When clinopyroxene cobalt metagermanate (at 600 K) is calculated with r2SCAN+U, the lattice thermal conductivity κ_L in the a direction is 3.9 W/m-K, the κ_L,b is 3.7 W/m-K and the c-axis lattice thermal conductivity is 5.5 W/m-K.
When rhombohedral Zn2InSbO6 in R3 is calculated with DFT (r2SCAN), the ordinary refractive index is 2.085 and the refractive index for light polarized along the c axis is 2.050.
We ran DFT (r2SCAN) on orthorhombic In2SnTeO8 in Cmmm (at 600 K) and found that its κ_L is 9.9 W/m-K, its lattice thermal conductivity without isotope scattering is 9.9 W/m-K, its lattice thermal conductivity κ_L for 100 nm grains is 6.9 W/m-K, its thermal diffusivity due to phonons is 3.2 mm²/s, its heat capacity at constant volume (C_v) is 3.08 MJ/(m³ K) and its anharmonic phonon linewidth as a percentage of phonon frequency (weighted by heat capacity) is 2.5.
We ran r2SCAN+rVV10 and r2SCAN on monoclinic UO2(O2)·4H2O in C2/c and found that its effective longitudinal optical phonon frequency is 69 meV.
We ran DFT (r2SCAN) on tetragonal BeCN2 in I-42d (remark: signs depend on the cell's orientation) and found that its piezoelectric strain constant d14 is -3.7 pC/N and its piezoelectric strain constant d36 is 2.2 pC/N.
When electrons in the conduction band of tetragonal SrCaCr2O8 in I-4m2 is calculated with r2SCAN+SOC, the thermopower at 900 K for a doping level of 1e+18 cm⁻³ is -694 uV/K, the thermopower at 900 K for a doping level of 1e+19 cm⁻³ is -496 uV/K, the thermopower at 900 K for a doping level of 1e+20 cm⁻³ is -301 uV/K and the thermopower at 900 K for a doping level of 1e+21 cm⁻³ is -129 uV/K.
We ran hybrid DFT (HSE06) on Ba2MgTe3O12 in R-3m and found that its clamped-ion dielectric permittivity ε(∞) is 3.37, its optical refractive index is 1.84, its Δn is 0.009, its sub-bandgap reflectance is 0.087 and its electronic polarizability is 27.6 Å³ per formula unit.
We ran r2SCAN+rVV10 on monoclinic IrBr3 (iridium(III) bromide) in C2/m and found that its maximum phonon frequency is 230 cm⁻¹, its highest longitudinal-optic mode frequency at the Brillouin zone centre is 230 cm⁻¹, its DOS-weighted average phonon frequency ω_av is 148 cm⁻¹, its Debye temperature from the mean lattice vibrational frequency is 285 K, its width of the widest forbidden frequency range between phonon bands is 36 cm⁻¹ and its E_ZPE is 27.6 meV per atom.
We ran r2SCAN+SOC on ZnTe (zinc telluride) and found that its n_i at 900 K is 8.7e+14 cm⁻³.
When orthorhombic In2AlN3 in Cmc21 is calculated with DFT (r2SCAN), the static dielectric constant ε_0 is 11.0.
We ran DFT (r2SCAN) on cubic Sr2Ir in Fm-3m and found that its λ is 0.45, its relative contribution of the three lowest phonon branches to λ is 64 %, its superconducting T_c is 0.31 K, its anisotropic T_c is 0.35 K, its Tc (McMillan) is 0.36 K and its Tc (Allen-Dynes) is 0.37 K.
We ran DFT (r2SCAN) on hexagonal BaTiSi3O9 in P-6c2 (remark: signs depend on the cell's orientation) and found that its second harmonic generation (SHG) coefficient d22 is 1.00 pm/V.